DFT results

spin-polarised G0W0 from r²SCAN (with r²SCAN+U's spin-orbit coupling added) gives MgVO3 (Cmcm) (start: r²SCAN) a r2SCAN+G0W0 band gap with SOC of 3.59 eV, a CBM exchange splitting Δ_ex (G₀W₀/r²SCAN + SOC) of 0.00 eV and a r2SCAN+G0W0+SOC separation between the conduction band edge and the lowest unoccupied d state of 0.00 eV.
r²SCAN gives a ScAl2CON(10-14) slab (#166) a surface energy γ of 1.79 J/m².
r²SCAN gives NiPdSn2 (#11) a net magnetic moment μ of 0.00 μB per atom.
r²SCAN predicts that Cu2BeSnSe4 (#82) has a theoretical density of 5.50 g/cm^3, a ΔE vs. competing phases of 18 meV atom⁻¹ and an atomisation energy per atom of 3.60 eV atom⁻¹.